DFT results

Task: estimate the transition-state theory on rev-vdW-DF2//r2SCAN+rVV10 result for the reaction O-H* + SiPh(OMe)3 → O-SiPh(OMe)2* + MeOH (SiPh(OMe)3 = trimethoxy(phenyl)silane) on methylated amorphous SiO2 with 2.8 × 10¹⁴ Si-CH3/cm² and 1.4 × 10¹⁴ OH/cm² (SiOCH model) (surface cell area 1.45 nm², p = 10 Pa) (remark: not checked against measurements; one patch of a glass that a learned potential made; the slab may have a lower form).
Answer: activation energy from the local Arrhenius slope for gaseous product desorption at 250 °C 0.29 eV and log10 of the desorption rate constant of the gaseous product in s⁻¹ at 250 °C 12.6